Calculations on GaSe in Fm-3m, cubic with vdW-DF-C09 yield an enthalpy of formation of -0.46 eV/atom. As measured, GaSe (phase not stated) has a formation enthalpy of -146.4 kJ/mol, or -0.7587 eV/atom (298 K). With RPBE, we obtain for MoNbN2 in P4/mmm, tetragonal an enthalpy of formation of -0.55 eV/atom. With PBEsol, we obtain for CoNi4Si10 in Immm, orthorhombic an enthalpy of formation of -0.50 eV/atom. Calculations on IrNiCu2 in P4mm with PBEsol yield an enthalpy of formation of 0.07 eV/atom.